DFT results

formula  case  method  remark  integrated spin density summed over all Hf sites [electrons]  integrated spin density summed over all O sites [electrons]  integrated spin density summed over all Ta sites [electrons]  integrated spin density summed over all Y sites [electrons]
ferroelectric orthorhombic hafnium oxide  pair made of hafnium-site yttrium and hafnium-site tantalum, defect charge -1, electron spin 1/2, point symmetry ~C1  DD-PBE0 on HSE06 geometries  the electron may be partly the host's own  0.06  0.23  0.70  0.00